Formula & Symmetry & Functional & Formation enthalpy [eV per atom] \\
\hline
NaCu2Ge2 & I4/mmm & r2SCAN & 0.0 \\
ReO2I2 & I4/mmm & r²SCAN+rVV10 & -1.0 \\
RbB2F7 & C2 & r²SCAN+rVV10 & -3.2 \\
KNbCl6 & F-43m & r²SCAN+rVV10 & -1.8 \\